Calculated properties

## amorphous SiO2 with 4.1 OH per nm², band of the wag of CH2 bonded to two C (one mode per cell) at the reacting site after the step O-H* + Si(nPr)Cl3 → O-Si(nPr)Cl2* + HCl, 1.5 nm² cell
PBEsol results
remark: not checked against measurements; one small patch, and a learned potential made the glass; the product may have lower forms
infrared intensity I⊥ (per cell, field perpendicular to the surface plane): 1.2 km/mol

## a-InGaZnO4 (cooling rate 3 K/ps), O atom (bonded to 1 In, 2 Ga and 1 Zn at 1.84 to 2.34 Å), undefected host, quenched structure no. 7
LAK on r2SCAN geometries results
remark: such values missed their lab check; a learned potential made the glass
nuclear quadrupole coupling constant C_Q of ¹⁷O: 4.07 MHz